Calculated properties

Formula	System	Theory	Shortest nonbonded distance from adsorbate As to surface Si [Å]	Largest change in As-H bond length on adsorption [Å]
AsH3 adsorbed on the α-quartz SiO2 (0001) surface (9.7 geminal silanols nm⁻²)	coverage 0.70 per nm², intact	r2SCAN+rVV10	3.88	-0.001